DFT results

(Mg_Al, V_N) defect pair at the 180° domain wall parallel to (11-20) in hexagonal wurtzite AlN, armchair wall between inversion domains, defect charge +2, coordinates (0.333, 0.667, 0) and (-0.333, 0.333, 0) referred to the nonpolar parent cell, one complex in 107 Å² of wall
functional: r2SCAN+rVV10
smallest Mg bond length, most stable domain-wall configuration: 1.95 Å
Bader partial charge of the magnesium atom at its most favorable site at the domain wall: 1.66 e
distance from Mg to its nearest bonded neighbour in the preferred domain: 1.95 Å
Bader charge of Mg in its preferred domain: 1.66 e